First-principles data

1. rhombohedral InAlPSb(11-20) surface [R3m], film thickness 4.2 Å: HSEsol+SOC VBM depth below vacuum 5.7 eV
2. monoclinic ScInZnSe3(010) surface [P2_1/m], film thickness 3.9 Å: HSEsol VBM depth below vacuum 6.2 eV
3. orthorhombic BaBi2O6(010) surface [Fddd], film thickness 4.0 Å: HSE06 hybrid DFT VBM depth below vacuum 7.8 eV
4. rhombohedral InGaSTe [R3m], 2D form, 2 monolayers: TM (remark: doubtful) VBM depth below vacuum 6.0 eV
5. rhombohedral GaAlBi2(11-20) surface [R3m], film thickness 9.0 Å: DFT-LDA VBM depth below vacuum 4.3 eV
6. orthorhombic Mg2HgZn2Te5(100) surface [Imm2], film thickness 4.4 Å: r2SCAN+rVV10 VBM depth below vacuum 5.7 eV
7. CuI, neutral I antisite on the Cu site in a sheet, periodic cell with 36 atoms: HISS (remark: doubtful: a label or description may not fit the structure that was computed) VBM depth below vacuum 6.0 eV
8. orthorhombic Na2AuCoO4(010) surface [Amm2], film thickness 3.6 Å: HISS (remark: not the ground state) VBM depth below vacuum 6.5 eV
9. CdHg2Zn2Se5 [I-4m2], (100) surface, 4.2 Å film: r2SCAN meta-GGA VBM depth below vacuum 5.6 eV
10. tetragonal BeCu2I4(101) surface [I-42m], film thickness 21.0 Å: DFT (PBEsol) VBM depth below vacuum 5.2 eV
11. Ga2Se3 [C2/m], sheet, 1 layer: r2SCAN+D3(BJ) VBM depth below vacuum 5.5 eV
12. triclinic Rb2AgPS4(100) surface [P-1], film thickness 11.5 Å: mBEEF VBM depth below vacuum 4.5 eV
13. monoclinic SrYAgSe3(100) surface [P2_1/m], film thickness 8.0 Å: TASK VBM depth below vacuum 5.6 eV
14. Sb2AsS2, 2D form: HSE06 hybrid DFT VBM depth below vacuum 4.9 eV
15. CaV2O6 [C2/c], (001) surface, 8.3 Å film: MS-PBEl VBM depth below vacuum 6.8 eV
16. SnGeSSe3 [Cm], sheet, 1 layer: rVV10 (remark: doubtful) VBM depth below vacuum 5.9 eV
17. orthorhombic K2Ag2GeSe4(010) surface [Fddd], film thickness 13.7 Å: r2SCAN meta-GGA VBM depth below vacuum 5.3 eV
18. monoclinic YS2(001) surface [P2_1/c], film thickness 3.9 Å: DFT (PBEsol) VBM depth below vacuum 6.3 eV
19. tetragonal K2MgSnTe4(100) surface [I-42m], film thickness 12.8 Å: DFT (PBEsol) VBM depth below vacuum 5.5 eV
20. Rb2MgHF3, (100)-oriented film, t_film ≈ 10 Å, surface ∥ parent {100}_tet, Tl replacing the outermost Rb: WC VBM depth below vacuum 5.0 eV
21. trigonal Ga2TeSe [P3m1], 2D form, 3 monolayers: PBEsol+D3(BJ) (remark: doubtful) VBM depth below vacuum 4.5 eV
22. Cu2SiS3, (010)-oriented film, thickness t ≈ 11 Å (ordered-cell indices): TASK VBM depth below vacuum 4.6 eV
23. monoclinic SnGeSe4 [C2/c], 2D form, layer count 1: r2SCAN meta-GGA VBM depth below vacuum 6.1 eV
24. monoclinic CdZn3Se2Te2(010) surface [Cm], film thickness 4.2 Å: DFT (PBEsol) VBM depth below vacuum 5.8 eV
25. monoclinic Pb4SnS2Se3(010) surface [Cm], film thickness 4.2 Å: TM VBM depth below vacuum 4.6 eV
26. orthorhombic Ga3PAs2(110) surface [Cmc2_1], film thickness 11.6 Å: optB88-vdW VBM depth below vacuum 5.1 eV
27. HfSn2S2Se4, neutral Se monovacancy (next to 2 Hf and 1 Sn) in a sheet, periodic cell with 27 atoms: HISS (remark: doubtful) VBM depth below vacuum 6.5 eV
28. Li2O [Fm-3m], (311) surface, 18.0 Å film: DFT (PBEsol) VBM depth below vacuum 4.2 eV
29. rhombohedral AuCuF6(11-20) surface [R-3], film thickness 10.6 Å: N12 VBM depth below vacuum 8.8 eV
30. monoclinic Zn2Sn2GeO8(100) surface [C2/m], film thickness 15.6 Å: r2SCAN meta-GGA VBM depth below vacuum 7.6 eV
31. antifluorite Li2S [Fm-3m], (110) surface, 22.1 Å film: SCAN VBM depth below vacuum 5.7 eV
32. gamma-MnO2 [C2/m], (001) surface, 10.5 Å film: r2SCAN+rVV10 (remark: not the ground state) VBM depth below vacuum 7.3 eV